| Crystal | Space group | Case | Theory | Result |
|---|---|---|---|---|
| Cu2CdSiSe2S2 | Pmn21 | V(Se) defect | the study of a defect in HSE06 (with r2SCAN+rVV10's lattice and size correction) | defect's donor level by HSE06, below the conduction-band bottom 1.83 eV; defect's acceptor level by HSE06, above the valence-band top 1.79 eV; defect's deepest level by HSE06, from the nearer band edge 0.12 eV |
| LiCuCdGeS4 | Pc | V(S) defect | the study of a defect in HSE06 (with r2SCAN's lattice and size correction) | defect's donor level by HSE06, below the conduction-band bottom 2.21 eV; defect's acceptor level by HSE06, above the valence-band top 2.44 eV; distance of the anion vacancy's deepest level from a band edge, by HSE06 0.37 eV |
| CaUO4 | R-3m | Na(Ca) defect | the study of a defect in HSE06 (on r2SCAN's structures) | defect's donor level by HSE06, below the conduction-band bottom 2.53 eV; defect's acceptor level by HSE06, above the valence-band top 1.27 eV; defect's deepest level by HSE06, from the nearer band edge 1.27 eV |
| LiCaAs | Pnma | interstitial H | the study of a defect in HSE06 (with r2SCAN+rVV10's lattice and size correction) | defect's donor level by HSE06, below the conduction-band bottom 1.25 eV; defect's acceptor level by HSE06, above the valence-band top 0.55 eV; defect's deepest level by HSE06, from the nearer band edge 0.55 eV; formation energy of interstitial H⁺ at the valence-band top, from H2 gas, by HSE06 1.07 eV |
| LiAlO2 | I41/amd | O vacancy | the study of a defect in HSE06 (on r2SCAN's structures) | defect's donor level by HSE06, below the conduction-band bottom 4.02 eV; defect's acceptor level by HSE06, above the valence-band top 7.68 eV; defect's deepest level by HSE06, from the nearer band edge 4.02 eV |
| CuAl5O8 | F-43m | H(i) defect | the study of a defect in HSE06 (with r2SCAN's lattice and size correction) | defect's donor level by HSE06, below the conduction-band bottom 1.60 eV; defect's acceptor level by HSE06, above the valence-band top 1.86 eV; defect's deepest level by HSE06, from the nearer band edge 1.17 eV; formation energy of interstitial H⁺ at the valence-band top, from H2 gas, by HSE06 1.24 eV |
| MgAl4GeN6 | P21 | V(N) defect | the study of a defect in HSE06 (with r2SCAN's lattice and size correction) | defect's donor level by HSE06, below the conduction-band bottom 2.45 eV; defect's acceptor level by HSE06, above the valence-band top 2.99 eV; distance of the anion vacancy's deepest level from a band edge, by HSE06 2.36 eV |
| Li4Cu6Mg2As4S13 | I-42m | Ni on Cu's site | the study of a defect in HSE06 (with r2SCAN's lattice and size correction) | defect's donor level by HSE06, below the conduction-band bottom 2.27 eV; defect's acceptor level by HSE06, above the valence-band top 2.37 eV; defect's deepest level by HSE06, from the nearer band edge 0.28 eV |